First-principles data

Within r2SCAN+rVV10, InSiS3 [P-31m] is found to have a bulk modulus B of 36 GPa.

CeRuGe5 [I4/mcm] was studied in r2SCAN meta-GGA, where its bulk modulus B equals 95 GPa.

Within r2SCAN+U, Ca2TiWO6 [P21/c] is found to have a bulk modulus B of 187 GPa.

Fe3Si2 [R-3m] was studied in r2SCAN meta-GGA, where its maximum atomic magnetic moment μ_max equals 2.21 μB, its saturation magnetization equals 0.00 T, its unsigned degree of spin polarisation at E_F equals 0.00 % and its energy change from FM to the most stable non-FM ordering equals -34 meV per magnetic atom.

Within r2SCAN meta-GGA, Mn5Co3 [Im-3m] is found to have a bulk modulus B of 150 GPa.

ordered GeSe0.5S0.5 [R3m] was studied in rev-vdW-DF2, where its magnetic moment per atom equals 0.00 μ_B/atom.

Within r2SCAN meta-GGA, ordered MgTe0.5Se0.5 [R3m] is found to have an E_form of -1.24 eV atom⁻¹.

NaNb6Se8 [P-3] was studied in r2SCAN meta-GGA, where its V/N equals 20.6 Å3/atom.

TcNi [P4/mmm] was studied in r2SCAN with spin-orbit coupling in second variation, where its r2SCAN orbital moment on the atom with the largest magnetic moment equals 0.029 μB.

Y3Te2 [Pnma] was studied in r2SCAN meta-GGA, where its G equals 38 GPa and its modulus of elasticity equals 96 GPa.

Within the RPA on the spins' coupling (on r2SCAN+U's orbitals), MgCrV(PO4)2F2 [P-1] (remark: too small to rank the orders) is found to have an E_AFM − E_FM (RPA) of -1 meV per magnetic atom.

Within r2SCAN+rVV10, KMgBr3 [P6_3/mmc] is found to have a magnetic moment per atom of 0.00 μ_B/atom.

Within HSE06, on r2SCAN's cells, CaHfN2 [R-3m] is found to have a pressure coefficient of the HSE06 band gap of -10.7 meV per GPa and a dE_g/d(ln V) (HSE06) of 1.96 eV.

Within r2SCAN meta-GGA, the (102) surface of NdZnAsO [P4/nmm] is found to have a γ_surf of 0.73 J m-2.

TaMoB2 [Amm2] was studied in r2SCAN meta-GGA, where its energy release (−ΔE) on reactive uptake of N2 equals 3.94 eV per molecule and its gravimetric N2 uptake in the first step equals 2.3 %.

Within r2SCAN meta-GGA, the (011) surface of KNiTiS3 [P2_1/m] is found to have a γ_surf of 0.44 J m-2.

Within r2SCAN+rVV10, ordered AlSb0.5As0.5 [P-4m2] is found to have a V/N of 25.8 Å3/atom.

Within r2SCAN meta-GGA, Ca2Ir6B [Fm-3m] is found to have a mass density of 15.20 g/cm³, a decomposition energy (negative if stable) of 230 meV atom⁻¹, a cohesive energy of 6.16 eV atom⁻¹ and a density of states at the Fermi level of 0.73 per eV per atom.

Within r2SCAN meta-GGA, the (331) surface of Cu2MnSn [Fm-3m] is found to have a γ_surf of 1.04 J m-2.

Ta2SeS2 [P2_1/m] was studied in r2SCAN meta-GGA, where its magnetic moment per atom equals 0.00 μ_B/atom.

Y3Ni6Ga2 [Im-3m] was studied in PBEsol+DMFT at 600 K with a fixed double counting, paramagnetic, where its E_g (DMFT, paramagnetic) equals 0.0 eV, its m*/m_DFT from DMFT equals 1.16, its DMFT electronic specific heat coefficient per formula unit equals 22.9 mJ/(mol K²), its largest DMFT instantaneous on-site magnetic moment (z component) equals 1.01 μB and its largest persistent on-site moment along one axis in the paramagnetic DMFT solution equals 0.04 μB.

Within HSE06 hybrid DFT, potassium hypochromate (K3CrO4) [Fmm2] is found to have an E (HSE06) of 40 GPa, an elastic shear modulus μ at the HSE06 level of 16 GPa and a bulk modulus of 30.8 GPa.

ordered Zr0.5Ti1.5C [R-3m] was studied in r2SCAN meta-GGA, where its mass density equals 4.98 g/cm³, its decomposition energy (negative if stable) equals 30 meV atom⁻¹, its cohesive energy equals 6.55 eV atom⁻¹ and its density of states at the Fermi level equals 0.34 per eV per atom.

Within derived from DFT (r2SCAN), Ca4ZnO5 [C2/m] is found to have an energy gap E_g of the r²SCAN calculation used as input to G₀W₀ of 4.00 eV.

The (10-13) surface of GdZnGaGe2 [P3m1] was studied in r2SCAN meta-GGA, where its γ_surf equals 0.87 J m-2.

Within r2SCAN meta-GGA, Ta5NiRu6 [Immm] is found to have a bulk modulus B of 259 GPa.

Within diffusion Monte Carlo on cohesion (with LDA's fixed nodes, against r2SCAN+rVV10), YAlTeO6 [P-31c] is found to have a DMC correction to the cohesive energy of -0.26 eV atom⁻¹.

Sc2VO5 [P1] was studied in HSE06 hybrid DFT, where its calculated E_gap equals 2.27 eV.

K2Ta3Cl9 [C2/m] was studied in GW (G₀W₀@HSE06), where its calculated E_gap equals 3.04 eV.

Within r2SCAN+DMFT on the frontier bands at 600 K, MgMo2O4 [Fd-3m] is found to have an instantaneous local moment √⟨m_z²⟩ from DMFT for the frontier bands of 2.92 μB.

Ni6SnTe2 [I-4m2] was studied in the RPA on the bulk modulus (on r2SCAN's orbitals), where its bulk modulus in the random-phase approximation equals 113.5 GPa.

Within diffusion Monte Carlo on cohesion (with LDA's fixed nodes, against r2SCAN+rVV10), SrBe2N2 [I4/mcm] is found to have a DMC correction to the cohesive energy of -0.28 eV atom⁻¹.